Calculations on In₃AlP₂Sb₂ (R3m) with SevenNet-l3i5 (machine-learned potential) yield an energy of formation of -0.15 eV per atom.
Calculations on Y₃Sc₅N₈ (Cmm2) with PW91 (remark: doubtful: it includes the strain energy of another functional's geometry) yield an energy of formation of -2.07 eV per atom.
With r2SCAN+D3(BJ), we obtain for MgSnO2 (P4mm) (remark: doubtful: it includes the strain energy of another functional's geometry) an energy of formation of -1.91 eV per atom.
With WC, we obtain for B4NPAs2 (P-42m) (remark: doubtful: it includes the strain energy of another functional's geometry) an energy of formation of -0.04 eV per atom.
Calculations on ZrTiGe2 (P2/m) with optB86b-vdW yield an energy of formation of -0.57 eV per atom.
Calculations on CuGaSeTe (I2₁2₁2₁) with r²SCAN yield an energy of formation of -0.44 eV per atom.
Calculations on Ba₂YbSbO₆ (Fm3̄m) with MACE-MPA-0+D3(BJ) (machine-learned potential) yield an energy of formation of -2.66 eV per atom.
Calculations on AuGaSe₂ (P3̄m1) with PET-OMat-S (machine-learned potential) yield an energy of formation of -0.09 eV per atom.
With SevenNet-0 (machine-learned potential), we obtain for BaFe₂P₂ (I4/mmm) an energy of formation of -0.89 eV per atom.
With PBE+D3(BJ), we obtain for Pt₃NbS₄Se₄ (P3m1) an energy of formation of -0.24 eV per atom.
With rSCAN, we obtain for BiScO3 (R3c) (remark: doubtful: it includes the strain energy of another functional's geometry) an energy of formation of -2.60 eV per atom.
With PBEsol, we obtain for KSbO₂ (C2/c) an energy of formation of -1.60 eV per atom.
With PBE+D3(BJ), we obtain for TlGaSeTe (P3m1) an energy of formation of -0.20 eV per atom.
With PBE+U, we obtain for BaLa₂FeO₅ (P4/mbm) an energy of formation of -3.12 eV per atom.
With PBE, we obtain for CuSn5O6 (Cm) an energy of formation of -1.13 eV per atom.
With PET-MAD-S 1.6 (machine-learned potential), we obtain for SiGe7 (Amm2) an energy of formation of 0.00 eV per atom.
With PBEsol, we obtain for MoN (P6₃/mmc) an energy of formation of -0.60 eV per atom. As measured, MoN (phase not stated) has a formation enthalpy of -70 kJ/mol.
Calculations on TaWMo₂Te₈ (P3m1) with r²SCAN (remark: doubtful: it includes the strain energy of another functional's geometry) yield an energy of formation of -0.28 eV per atom.
Calculations on AgBS₂ (I4̄2d) with PET-OMat-S+D3(BJ) (machine-learned potential) yield an energy of formation of -0.35 eV per atom.
Calculations on LiBeBi (P63/mmc) with PET-MAD-S 1.6 (machine-learned potential) yield an energy of formation of -0.04 eV per atom.
With PBEsol, we obtain for Mg₂Hg₃SeTe₄ (Imm2) an energy of formation of -0.41 eV per atom.
With PBEsol, we obtain for CoRhAl₂ (P4/mmm) an energy of formation of -0.81 eV per atom.
Calculations on ThGeSe (I4/mmm) with AM05 yield an energy of formation of -1.30 eV per atom.
Calculations on NbMo₂ReS₈ (P6̄m2) with PET-OMat-S (machine-learned potential) (remark: doubtful: it includes the strain energy of another functional's geometry) yield an energy of formation of -0.74 eV per atom.
With BLYP, we obtain for Ga6SbBi5 (Cm) an energy of formation of -0.12 eV per atom.
Calculations on NiSi (P6₃/mmc) (NiAs-type input structure) with PBEsol yield an energy of formation of -0.47 eV per atom. Experimentally, NiSi (Pnma) has a formation enthalpy of -85.9 kJ/mol.
With PBEsol, we obtain for Ir₂AgCuAl₁₂ (P3m1) an energy of formation of -0.27 eV per atom.
With r²SCAN, we obtain for Fe₃SO₆ (R3) an energy of formation of -1.24 eV per atom.
Calculations on CsGaOSe (Pmm2) with PBEsol yield an energy of formation of -1.09 eV per atom.
With PBE, we obtain for 18H-SiC (remark: doubtful: it includes the strain energy of another functional's geometry) an energy of formation of -0.24 eV per atom. Experiment gives SiC (cubic, F-43m) a formation enthalpy of -66.9 kJ/mol (298 K).
With LDA, we obtain for InBN₂ (Pmm2) (remark: doubtful: it includes the strain energy of another functional's geometry) an energy of formation of -0.17 eV per atom.
Calculations on GaSbSeTe₂ (R3m) with LDA yield an energy of formation of -0.20 eV per atom.